Task: estimate the HSE06 result for indium-site tungsten in InP (lowest formation energy configuration for each q) (remark: a doubtful electronic state).
Answer: defect level E(+1/0) − Ev, hydrostatic strain with ΔV/V₀ = -1.5% 1.171 eV, defect level E(+1/0) − Ev, hydrostatic strain with ΔV/V₀ = +1.5% 1.204 eV, ε(+1/0) − E_VBM at -2% biaxial (001) strain 1.078 eV, ε(+1/0) − E_VBM at +2% biaxial (001) strain 1.070 eV, thermodynamic transition level ε(+1/0) relative to the valence band maximum, uniaxial stress along [110] giving -1% strain 1.128 eV and thermodynamic transition level ε(+1/0) relative to the valence band maximum, uniaxial stress along [110] giving +1% strain 1.165 eV

Q: What does HSE06 give for an oxygen vacancy paired with aluminum-site gallium in theta-Al₂O₃ (lowest formation energy configuration for each q) (remark: the supercell may bias an open shell's anisotropy; its two charges lie on unlike sites or axes; not checked against measurements)?
A: The defect level E(-1/-2) − Ev, hydrostatic strain with ΔV/V₀ = -1.5% is 6.541 eV, the defect level E(-1/-2) − Ev, hydrostatic strain with ΔV/V₀ = +1.5% is 6.284 eV, the ε(-1/-2) − E_VBM at -2% biaxial (001) strain is 6.636 eV, the thermodynamic transition level ε(-1/-2) relative to the valence band maximum, uniaxial stress along [100] giving -1% strain is 6.419 eV and the thermodynamic transition level ε(-1/-2) relative to the valence band maximum, uniaxial stress along [100] giving +1% strain is 6.402 eV.